- reaction Ru(EtCp)(dmpd)* → Ru(dmpd)* + (EtCp)* on Ru(10-15) precovered with 11.8 H per nm², 1.69 nm² cell, dmpd: 2,4-dimethylpentadienyl: harmonic transition-state theory on optB88-vdW//rev-vdW-DF2 (remark: the same calculation in rev-vdW-DF2 missed its lab check on clean surfaces' barriers; the barrier may be far too high, as the path may not begin at the reactant's lowest pose; DFT didn't follow the whole path; may be too fast, as any rise to the separated fragments isn't counted) log10 of the forward rate constant in s⁻¹ (200 °C) -3.7, log10 of the forward rate constant in s⁻¹ (300 °C) -0.8, log10 of the forward rate constant in s⁻¹ (400 °C) 1.3, log10 of the reaction probability per collision from the gas (300 °C, if the layer doesn't block it) 0.0